Simulation summary

Formula, System, Functional, Total magnetic moment per atom [μB per atom]
orthorhombic gadolinium scandium oxide, uniaxial [001] strain of -3%, HSE06, 1.40